Computed values

We ran GGA-PBEsol on substitutional Cl on the Cu sublattice at the Σ5 (310)/[001] STGB in θ-CuAl2 (A = 0.91 nm² per solute) (remark: not checked against measurements; the solute relaxes over 1 Å off that site) and found that its lowest segregation energy, referenced to a substitutional site in bulk CuAl2 (negative values favour segregation) is -0.82 eV.